DFT results

[HSE06 hybrid DFT] C9H6AuClN3PS3 (P-1): computed least direct gap = 4.05 eV, computed band gap with spin-orbit coupling = 3.99 eV, computed least direct gap with spin-orbit coupling = 4.01 eV